Computed values

Compound, Symmetry, Case, Functional, Remark, Surface energy σ [J m-2]
Ta2W(10-10) surface, P-3m1, 7.9 Å thin film, DFT (PBEsol), -, 3.32
Au2Ni(110) surface, I4/mmm, 8.0 Å thin film, MACE-MPA-0 (machine-learned potential), -, 1.14
Cu2GaMn(110) surface, Fm-3m, 4.1 Å thin film, PBEsol+SOC, -, 1.53
Sc5AuAl4, P4/mmm, "(110) surface, 7.1 Å film", HSE06 hybrid DFT, doubtful: it includes the strain energy of another functional's geometry, 1.38
LaAg2Zn, R-3m, "(10-10) surface, 7.9 Å film", r2SCAN meta-GGA, "doubtful: the cells may differ in a second way, such as a distortion that only some of them made, so their differences needn't come from the stated change", 0.86
LiSeAsS, Cm, "(010) surface, 7.9 Å film", DFT (PBEsol), -, 0.25
InPtZr(110) surface, F-43m, 6.7 Å thin film, DFT (PBEsol), -, 1.61
AgBaGe2Mg(100) surface, I-4m2, 6.8 Å thin film, HISS+SOC, doubtful: it includes the strain energy of another functional's geometry, 0.95
GeHfNi(10-10) surface, P6_3mc, 14.0 Å thin film, r2SCAN meta-GGA, -, 2.38
AlAs6In5(10-10) surface, P31m, 6.4 Å thin film, r2SCAN meta-GGA, -, 0.58
SrNiO3, Pnma, "(001) surface, 8.0 Å film", DFT (PBEsol), -, 0.90
Pt8Sn(001) surface, I4/mmm, 5.9 Å thin film, r2SCAN+SOC, doubtful: it includes the strain energy of another functional's geometry, 1.81